DFT results

a-InGaZnO4 model prepared by cooling at 270 K/ps, Ga atom (bonded to 4 O at 1.81 to 1.91 Å) (the lower in coupling of 2 such), defect-free, quenched sample 6 by HSE06 on r2SCAN geometries (remark: such values missed their lab check; a learned potential made the glass) -> C_Q (e²qQ/h) of ⁷¹Ga 13.1 MHz